Computed values

crystal, symmetry, theory, volume [Å³/atom]
BaSrRh2O6, P3m1, DFT-r2SCAN, 14